Calculated properties

At the r2SCAN meta-GGA level, SrNiRhSn2 (P4/nmm) shows a bulk resistivity times mean free path along the axis where the product is largest of 28.5 ×10⁻¹⁶ Ω m².